First-principles data

an O vacancy near the SiO$_2$ interface on the polar faces of 4H-SiC (model 3) (0.6 Å into the amorphous SiO2 from interface 1, the Si face, (0001), of 4H-SiC against SiO2, total charge 0, reaction: Si-Si + H2 → Si-H + H-Si) was studied in r²SCAN+rVV10 + transition-state theory with a kT/h prefactor (remark: one path at one site in one model; not checked against measurements), where its log10 of the zero-point-corrected forward rate per second (at 125 °C) equals -20.8, its log10 of the zero-point-corrected forward rate per second (at 400 °C) equals -6.8, its log10 of the zero-point-corrected reverse rate per second (at 125 °C) equals -1.5 and its log10 of the zero-point-corrected reverse rate per second (at 400 °C) equals 4.6.